Sn$_5$Sr$_4$Si$_2$ in P2/m, #10 by r²SCAN (remark: metallic, and in good metals electrons carry most of the heat) => K/G 1.48, longitudinal speed of sound 3.86 km/s, shear-wave speed c$_s$ 2.30 km/s, mean sound velocity v$_m$ 2.55 km/s, Debye characteristic temperature 244 K, theoretical minimum κ$_L$ 0.49 W m-1 K-1
TiNa$_4$O$_4$ in P$\bar{1}$, #2 by r²SCAN => K/G 1.99, longitudinal speed of sound 6.00 km/s, shear-wave speed c$_s$ 3.29 km/s, mean sound velocity v$_m$ 3.67 km/s, Debye characteristic temperature 454 K, theoretical minimum κ$_L$ 1.2 W m-1 K-1